Q: What does DFT-r2SCAN give for the (112) surface of Li2In3Sn3 (I-4m2)?
A: The surface energy is 0.6 J/m2.

Q: What does r²SCAN+rVV10 give for the KBe₄AlAsP₃(001) surface (Imm2)?
A: The surface energy is 0.5 J/m2.

Q: What does DFT-r2SCAN give for the La₂O₃(10-10) surface (R-3c)?
A: The surface energy is 1.0 J/m2.

Q: What does DFT-r2SCAN give for the Hf₅Zr₂N₂(10-1) surface (C2/m)?
A: The surface energy is 1.9 J/m2.

Q: What does DFT-r2SCAN give for the SrMg₂O₃(103) surface (Immm)?
A: The surface energy is 1.3 J/m2.

Q: What does r²SCAN+rVV10 give for the (010) surface of Cs3BiTe3 (Pnma)?
A: The surface energy is 0.2 J/m2.

Q: What does DFT-r2SCAN give for the AgAlSi₂AsP₃(010) surface (P1) (remark: may be polar)?
A: The surface energy is 0.9 J/m2.

Q: What does r²SCAN+rVV10 give for the Te₄I(11-26) surface (R-3m) (remark: perhaps lowered by a distortion)?
A: The surface energy is 0.2 J/m2.

Task: estimate the r²SCAN+rVV10 result for the (11-20) surface of WSeS (P-6m2).
Answer: surface energy 2.0 J/m2

Task: estimate the r²SCAN+D4 result for the CdI2-type GeTe₂(10-11) surface.
Answer: surface energy 0.2 J/m2

Task: estimate the DFT-r2SCAN result for the (010) surface of RuSiSe (Pmn21).
Answer: surface energy 1.2 J/m2

Task: estimate the r²SCAN+rVV10 result for the Li₂PbSiTe₄(110) surface (I-42m).
Answer: surface energy 0.4 J/m2

Task: estimate the r²SCAN+rVV10 result for the CdGa₂SiAs₄(103) surface (I-42m).
Answer: surface energy 0.9 J/m2

Task: estimate the DFT-r2SCAN result for the Pb₆UO₁₂(11-20) surface (R3) (remark: perhaps lowered by a distortion).
Answer: surface energy 0.4 J/m2

Q: What does DFT-r2SCAN give for the (110) surface of Zr2CoNiGeSb (I212121) (no spin) (remark: may be polar)?
A: The surface energy is 2.0 J/m2.

Q: What does DFT-r2SCAN give for the (111) surface of Mg4V6N12Te (I-43m) (remark: may be polar)?
A: The surface energy is 1.6 J/m2.

Q: What does r²SCAN+rVV10 give for the Sr₃NbO₅(100) surface (P4/mmm)?
A: The surface energy is 1.0 J/m2.

Task: estimate the r²SCAN+rVV10 result for the Cs₂Te₂S(221) surface (Pnma) (remark: perhaps lowered by a distortion).
Answer: surface energy 0.3 J/m2

Task: estimate the DFT-r2SCAN result for the (110) surface of Sm3Si6N11 (P4bm).
Answer: surface energy 2.4 J/m2

Task: estimate the DFT-r2SCAN result for the Pb₂TeS(101) surface (Pmn2₁).
Answer: surface energy 0.2 J/m2

Q: What does DFT-r2SCAN give for the Hf₃Ti₂Nb₅O₁₅N₅(100) surface (P2₁)?
A: The surface energy is 1.4 J/m2.

Q: What does r²SCAN+rVV10 give for the KIn₃Cl₆(211) surface (Pmc2₁) (remark: perhaps lowered by a distortion)?
A: The surface energy is 0.1 J/m2.

Task: estimate the DFT-r2SCAN result for the MnFe(111) surface (Pm-3m).
Answer: surface energy 2.4 J/m2

Task: estimate the DFT-r2SCAN result for the ScPtAs(111) surface (F-43m).
Answer: surface energy 1.6 J/m2